crystal, space group, case, functional, remark, result
B2NAs, "Cmm2, orthorhombic", cell parameters taken from B2NP, PBE+D3, -, density of states within about 0.2 eV of the Fermi level 0.043 states/eV per atom
IrCo5, "Amm2, orthorhombic", (100)-plane biaxial strain: +2%, PBE, -, "density of states within about 0.2 eV of the Fermi level 1.104 states/eV per atom; spin polarisation near the Fermi level -26.21 %; largest spin moment on one atom 1.768 μB; energy relative to the unstrained cell 12.27 meV/atom; mean in-plane stress, positive in tension 8.239 GPa"
Ti2CO, "R-3m, rhombohedral", (11-20)-plane biaxial strain: +1%, LAK, -, density of states within about 0.2 eV of the Fermi level 0.402 states/eV per atom
NbMoN2, "P-3m1, trigonal", -, WC, -, density of states within about 0.2 eV of the Fermi level 0.387 states/eV per atom
MgAlCH, "P4/mmm, tetragonal", -, RPBE, -, density of states within about 0.2 eV of the Fermi level 0.112 states/eV per atom; shear modulus (Hill average) 79.28 GPa; Young's modulus (Hill average) 193.0 GPa; elastic constant C11 268.8 GPa; elastic constant C12 43.31 GPa; elastic constant C13 41.31 GPa
AgCuNiSn, Pmm2, -, PBEsol, -, density of states within about 0.2 eV of the Fermi level 0.411 states/eV per atom
Th, "Im-3m, cubic", -, r2SCAN, -, density of states within about 0.2 eV of the Fermi level 1.447 states/eV per atom; mean Fermi velocity 5.284 10⁵ m/s; energy relative to the fcc structure 156.2 meV/atom
PtAgCu3, "R3m, rhombohedral", (11-20)-plane biaxial strain: +2.4%, LDA (VWN), -, density of states within about 0.2 eV of the Fermi level 0.343 states/eV per atom
NbWCo6, "P-6m2, hexagonal", "ε_biax = +2.4% in the (0001) plane, all other strains zero", LDA (VWN), -, density of states within about 0.2 eV of the Fermi level 1.012 states/eV per atom
LiSc2Ga2, "P4/mbm, tetragonal", "ε_biax = +2.4% in the (100) plane, all other strains zero", WC, "doubtful: the k-mesh, or the interpolation on it, may be too coarse", density of states within about 0.2 eV of the Fermi level 0.781 states/eV per atom
TiW3CN3, "P3m1, trigonal", -, PBE, doubtful, density of states within about 0.2 eV of the Fermi level 0.449 states/eV per atom; largest spin moment on one atom 0.357 μB
ordered Hf0.8Zr0.2C, "I4/mmm, tetragonal", (001)-plane biaxial strain: -0.75%, LDA (VWN), -, density of states within about 0.2 eV of the Fermi level 0.140 states/eV per atom
NbMoS4, "P-6m2, hexagonal", uniaxially strained by +0.5% along [11-20], LDA, -, density of states within about 0.2 eV of the Fermi level 0.435 states/eV per atom
Bi2RuAlO6, "R-3, rhombohedral", -, WC, -, density of states within about 0.2 eV of the Fermi level 0.427 states/eV per atom; spin polarisation near the Fermi level -92.89 %; largest spin moment on one atom 0.567 μB
AlTa, P3m1, -, PBEsol, -, density of states within about 0.2 eV of the Fermi level 0.726 states/eV per atom
NbWS2Se2, "P-6m2, hexagonal", -, vdW-DF-cx, -, density of states within about 0.2 eV of the Fermi level 0.475 states/eV per atom